At the HSE level, rhombohedral BaB2HfO6 [R-3] (under uniaxial strain of -1% in the [11-20] direction) shows a calculated minimum direct band gap of 6.789 eV, an E_strain of 0.721 meV per atom and a σ_uniaxial (tensile > 0) of -1.732 GPa.